Calculated properties

crystal & case & method & remark & Mo 3d5/2 binding energy (referenced to the Fermi level, calibrated to one measured line) [eV] & Mo 3d5/2 binding energy shift relative to the substrate peak [eV] \\
\hline
pristine Mo(110) & surface Mo atom (bonded to 10 Mo, and to 2 C of the adsorbate; 0.1 Å above the adsorbate-free surface's top heavy atom) beside intact adsorbed aniline, coverage 0.89 per nm² & RPBE ΔSCF on r2SCAN+rVV10 geometries & its lab check passed, but had no case like this & 227.79 & -0.11 \\